According to PBEsol ΔSCF on r²SCAN+rVV10 geometries, a surface Ni atom (bonded to 4 Si, and to Cl of the adsorbate; 0.2 Å above the adsorbate-free surface's top heavy atom) beside intact adsorbed SiH3Cl on bare NiSi(010), in the setting Pnma, whose b is the shortest axis (coverage 0.89 per nm²) (remark: its lab check passed, but had no case like this; the thin slab distorts; the surface is metastable, as it has a lower form; partly dissociated, with a bond stretched by over 18%; its calibration, in a metal, may not carry over; at best metastable, as a reacted form is lower) has a Ni 2p3/2 BE (vs. EF, one-point calibration to experiment) of 852.88 eV.
According to PBEsol ΔSCF on r²SCAN+rVV10 geometries, a surface Ni atom (bonded to 6 Al and 4 Ni, and to C of the adsorbate; level with the adsorbate-free surface's top heavy atom) beside intact adsorbed CO on clean NiAl(110) surface (surface concentration Γ = 1.08 nm⁻²) (remark: its lab check passed, but had no case like this) has a Ni 2p3/2 BE (vs. EF, one-point calibration to experiment) of 853.64 eV and an EB(Ni 2p3/2) − EB(substrate Ni 2p3/2) of 0.77 eV.